Ga1 N1, Fe_Ga–Zn_Ga complex, charge -1, spin 5/2, about Cs symmetry, nucleus: Fe with 4 N at 1.92 to 1.98 Å, part of the defect and with the most spin
functional: DD-PBE0 on HSE06 geometries
atomic spin population (Voronoi partitioning): 4.054 electrons

V_O–N complex near the a-Al₂O₃/a-In₃GaZn₂O₈ interface, depth in a-Al₂O₃ = 0.4 Å, relative to interface 2
functional: TASK
remark: one site in one model; shallow levels aren't counted; includes a wider rearrangement of the stack; a more oxidized form may be more stable
equilibrium charge state for EF = E_VBM of a-In₃GaZn₂O₈: 5 e

m-ZrO₂, Zn_Zr center, total spin moment of 2 μB in the +2 charge state and 1 μB in the +1 charge state
functional: r2SCAN + one-dimensional multiphonon theory with HSE06 coupling
remark: the same atoms are lower as another defect; one charge is never the lowest (negative U); the host also self-traps holes; from an extrapolated curve; such values missed their lab check badly, and real capture can be far faster
hole-capture cross section of the +1 charge state at 300 K, direct multiphonon process: 1.1e-19 cm²

Cd1 Te1, Ca_Cd center
functional: HSE
single stable charge state of the dopant: 0.00 e